[r2SCAN] amorphous InGaZnO4 cooled from the melt at 270 K/ps, O atom (bonded to 2 In and 1 Zn; to 2 In and 2 Zn without the defect; 2.23 Å from the defect) at an O vacancy (charge +2; the missing O was bonded to 2 In and 2 Zn; nearest metals In at 2.4 Å, Zn at 2.4 Å, In at 2.4 Å, Zn at 2.5 Å and Zn at 3.2 Å) (remark: not checked against measurements; a learned potential made the glass; without the cell's charged background, about 0.2 eV higher per unit of positive charge; with the core hole its sign may differ): initial-state O 1s binding-energy shift (relative to its element's mean in the defect-free film) = -0.17 eV, initial-state O 1s binding-energy shift (relative to the same atom without the defect) = -0.18 eV